Calculated properties

Q: What does HSE06 give for the (110) surface of Ba3O in Cmme (6.0 Å film)?
A: The D(E) averaged from about 0.2 eV below to about 0.2 eV above EF is 0.848 states/eV per atom.

Q: What does PBEsol give for a nickel substitutional on rhodium in TiRhAl₅ in P4/mmm, #123 (1 in 4)?
A: The D(E) averaged from about 0.4 eV below to about 0.4 eV above EF is 0.428 states/eV per atom.

Q: What does HSE06 give for an atomically thin sheet of SnGeS₃ in P2₁/c, #14 (1 layer)?
A: The E_vac − E_CBM is 3.41 eV.

Q: What does r2SCAN give for the (010) surface of Ba2N2At in C2/c (6.6 Å film)?
A: The surface energy per unit area is 0.41 J m-2.